crystal & symmetry & functional & result & expt. \\
\hline
NaBr (sodium bromide) & Cmcm & PBEsol & crystallographic density Dx 3.109 g/cm3; mean nearest-neighbour (NN) spacing 2.921 Å; a-axis lattice constant 4.013 Å; unit-cell parameter b 12.93 Å; unit-cell parameter c 4.237 Å; average distance from the Na site to its 9 nearest neighbors 3.415 Å & NaBr (phase not stated): density = 3.2 g/cm³ (298 K, cubic crystals) \\
α-cesium hydrogen difluoride & I4/mcm & r²SCAN & crystallographic density Dx 3.925 g/cm3; mean nearest-neighbour (NN) spacing 1.627 Å; a-axis lattice constant 6.106 Å; unit-cell parameter c 7.803 Å; Cs–neighbour distance averaged over the 8 closest atoms 3.082 Å & density = 3.86 g/cm³ (tetragonal, 298 K), a = 6.14, c = 7.84 Å (α, 313 K) \\
La2Bi & I4/mmm & PBEsol & crystallographic density Dx 8.246 g/cm3; mean nearest-neighbour (NN) spacing 3.323 Å; a-axis lattice constant 4.625 Å; unit-cell parameter c 18.33 Å; average distance from the La site to the atoms in its nearest-neighbour shell 3.605 Å & - \\
antifluorite lithium selenide & Fm-3m & PBEsol & crystallographic density Dx 2.933 g/cm3; mean nearest-neighbour (NN) spacing 2.575 Å; a-axis lattice constant 5.946 Å; Se–neighbour distance averaged over the 8 closest atoms 2.575 Å & density = 2.91 g/cm³, a = 6.005 Å (antifluorite) \\